crystal  case  functional  remark  result
wurtzite Al0.67Sc0.33N with Zn on 12.5% of the cation sites and compensating vacancies on 4.17% of the N sites  stress-free, one quasi-random Al26Sc16Zn6N46 cell, single domain  LDA  not checked against measurements  elastic stiffness constant C11 264 GPa; elastic stiffness constant C12 146 GPa; elastic stiffness constant C13 124 GPa; elastic stiffness constant C33 167 GPa; elastic stiffness constant C44 90 GPa
polar orthorhombic (Pca21) ZrO2 with Ca on 3.12% of the cation sites and compensating vacancies on 1.56% of the O sites  (111)-oriented film, ε = -1% (biaxial), one Zr31CaO63 special quasirandom structure, monodomain, x1 along the long cell axis, x3 along P referenced to fluorite  r2SCAN  not checked against measurements  elastic stiffness constant C11 368 GPa; elastic stiffness constant C22 380 GPa; elastic stiffness constant C33 377 GPa; elastic stiffness constant C23 129 GPa; elastic stiffness constant C13 117 GPa; elastic stiffness constant C12 148 GPa
polar orthorhombic (Pca21) ZrO2 with S on 6.25% of the anion sites  0 GPa, relaxed Zr32O60S4 supercell, single domain, 1-axis on the long axis, 3-axis on the polarization vector as defined from cubic fluorite  PBEsol  not checked against measurements  elastic stiffness constant C11 332 GPa; elastic stiffness constant C22 309 GPa; elastic stiffness constant C33 307 GPa; elastic stiffness constant C23 120 GPa; elastic stiffness constant C13 106 GPa; elastic stiffness constant C12 166 GPa
wurtzite Al0.75Sc0.25N with O on 12.5% of the anion sites and compensating vacancies on 4.17% of the cation sites  stress-free, one quasi-random Al34Sc12N42O6 cell, single domain  r²SCAN+rVV10  not checked against measurements  elastic stiffness constant C11 306 GPa; elastic stiffness constant C12 142 GPa; elastic stiffness constant C13 117 GPa; elastic stiffness constant C33 237 GPa; elastic stiffness constant C44 99 GPa
polar orthorhombic (Pca21) Hf0.5Zr0.5O2 with Co on 6.25% of the cation sites and compensating vacancies on 3.12% of the O sites  cell and ions relaxed to zero stress, single Hf15Zr15Co2O62 SQS cell, single-domain state, 1 along the long axis, 3 along P measured from the fluorite phase  HSE06  not checked against measurements  elastic stiffness constant C11 340 GPa; elastic stiffness constant C22 386 GPa; elastic stiffness constant C33 396 GPa; elastic stiffness constant C23 130 GPa; elastic stiffness constant C13 104 GPa; elastic stiffness constant C12 133 GPa
wurtzite ZnO with Mg on 50% of the cation sites, with the dopants filling adjacent basal planes in turn  stress-free, Zn24Mg24O48 cell, single domain  r2SCAN  not checked against measurements  elastic stiffness constant C11 208 GPa; elastic stiffness constant C12 116 GPa; elastic stiffness constant C13 102 GPa; elastic stiffness constant C33 181 GPa; elastic stiffness constant C44 47 GPa
polar orthorhombic (Pca21) ZrO2 with Tb on 6.25% of the cation sites and compensating vacancies on 1.56% of the O sites  stress-free, one quasi-random Zr30Tb2O63 cell, single domain, axis 1 the long one and 3 along the polarization as counted from fluorite  r2SCAN  not checked against measurements  elastic stiffness constant C11 340 GPa; elastic stiffness constant C22 377 GPa; elastic stiffness constant C33 382 GPa; elastic stiffness constant C23 131 GPa; elastic stiffness constant C13 109 GPa; elastic stiffness constant C12 138 GPa
polar orthorhombic (Pca21) HfO2 with Ba on 6.25% of the cation sites and compensating vacancies on 3.12% of the O sites  (001)-oriented film, ε = 0% (biaxial), one Hf30Ba2O62 special quasirandom structure, monodomain, x1 along the long cell axis, x3 along P referenced to fluorite  LDA  not checked against measurements  elastic stiffness constant C11 380 GPa; elastic stiffness constant C22 340 GPa; elastic stiffness constant C33 347 GPa; elastic stiffness constant C23 114 GPa; elastic stiffness constant C13 119 GPa; elastic stiffness constant C12 144 GPa
La-doped wurtzite Al0.75Sc0.25N with La on 8.33% of cation sites  single-domain (0001) epitaxial film, -1% biaxial strain, alloy modeled by one Al32Sc12La4N48 SQS  r2SCAN  not checked against measurements  elastic stiffness constant C11 279 GPa; elastic stiffness constant C12 147 GPa; elastic stiffness constant C13 117 GPa; elastic stiffness constant C33 247 GPa; elastic stiffness constant C44 77 GPa
titanium-doped wurtzite Zn0.67Mg0.33O (2.08% of the cation sites) with 2.08% compensating cation vacancies  zero external stress, random alloy modelled by one Zn30Mg16TiO48 SQS, no domain walls  HSE06  not checked against measurements  elastic stiffness constant C11 198 GPa; elastic stiffness constant C12 109 GPa; elastic stiffness constant C13 91 GPa; elastic stiffness constant C33 169 GPa; elastic stiffness constant C44 45 GPa
ZrO2:(Ba,W) in the polar Pca2₁ phase, on 6.25% and 6.25% of cation sites respectively  cell and ions relaxed to zero stress, single Zr28Ba2W2O64 SQS cell, single-domain state, 1 along the long axis, 3 along P measured from the fluorite phase  r2SCAN  not checked against measurements; the polar phase is strongly distorted  elastic stiffness constant C11 211 GPa; elastic stiffness constant C22 284 GPa; elastic stiffness constant C33 315 GPa; elastic stiffness constant C23 109 GPa; elastic stiffness constant C13 66 GPa; elastic stiffness constant C12 79 GPa
Al-doped, O-deficient Pca2_1 HfO2 with Al on 6.25% of cation sites and O vacancies on 1.56% (charge-compensating) plus 3.12% (uncompensated) of the O sites  cell and ions relaxed to zero stress, single Hf30Al2O61 SQS cell, single-domain state, 1 along the long axis, 3 along P measured from the fluorite phase  r²SCAN+rVV10  not checked against measurements  elastic stiffness constant C11 377 GPa; elastic stiffness constant C22 393 GPa; elastic stiffness constant C33 393 GPa; elastic stiffness constant C23 136 GPa; elastic stiffness constant C13 119 GPa; elastic stiffness constant C12 150 GPa
polar orthorhombic (Pca21) Hf0.5Zr0.5O2 with Sc on 6.25% of the cation sites and compensating vacancies on 1.56% of the O sites  (001)-oriented film, ε = +2% (biaxial), one Hf15Zr15Sc2O63 special quasirandom structure, monodomain, x1 along the long cell axis, x3 along P referenced to fluorite  LDA  not checked against measurements  elastic stiffness constant C11 316 GPa; elastic stiffness constant C22 372 GPa; elastic stiffness constant C33 352 GPa; elastic stiffness constant C23 117 GPa; elastic stiffness constant C13 100 GPa; elastic stiffness constant C12 108 GPa
In-doped wurtzite Al0.67Sc0.33N with In on 12.5% of cation sites  zero external stress, random alloy modelled by one Al26Sc16In6N48 SQS, no domain walls  r²SCAN+rVV10  not checked against measurements  elastic stiffness constant C11 290 GPa; elastic stiffness constant C12 146 GPa; elastic stiffness constant C13 129 GPa; elastic stiffness constant C33 208 GPa; elastic stiffness constant C44 92 GPa
wurtzite Al0.75Sc0.25N with Y on 16.7% of the cation sites  (0001) film at -1% biaxial strain, one quasi-random Al28Sc12Y8N48 cell, single domain  PBEsol  not checked against measurements  elastic stiffness constant C11 256 GPa; elastic stiffness constant C12 145 GPa; elastic stiffness constant C13 128 GPa; elastic stiffness constant C33 188 GPa; elastic stiffness constant C44 79 GPa
Ga0.75Sc0.25N (wurtzite), O content 12.5% of anion sites, compensating cation vacancies 4.17% of cation sites  zero external stress, random alloy modelled by one Ga34Sc12N42O6 SQS, no domain walls  LDA  not checked against measurements  elastic stiffness constant C11 273 GPa; elastic stiffness constant C12 136 GPa; elastic stiffness constant C13 109 GPa; elastic stiffness constant C33 238 GPa; elastic stiffness constant C44 74 GPa